[PET-MAD, anharmonic (SCPH), static frequency at 300 K, on a structure that the potential relaxed and DFT didn't] Ba2BiScO5 (I4mm, no. 107), temperature: 300: static frequency of the lowest-lying zone-centre optic mode at 300 K by SCPH with a machine-learning interatomic potential = 55 cm^-1
[PET-OMat, anharmonic (SCPH), static frequency at 300 K (on a structure that the potential relaxed and DFT didn't)] Cs2ThI6 (Fm-3m, no. 225), temperature: 300: static frequency of the lowest-lying zone-centre optic mode at 300 K by SCPH with a machine-learning interatomic potential = -7 cm^-1